SnInSb (I4mm) by DFT (PBEsol) => enthalpy of formation 0.04 eV/atom
NiTaHf2Si4 (Pmm2) by r2SCAN-L (remark: doubtful: it includes the strain energy of another functional's geometry) => enthalpy of formation -0.26 eV/atom
Sc3C2 (P-3m1) by HSE06 hybrid DFT => enthalpy of formation -0.61 eV/atom
Rb2TeO2F4 (I4/m) by SCAN => enthalpy of formation -2.26 eV/atom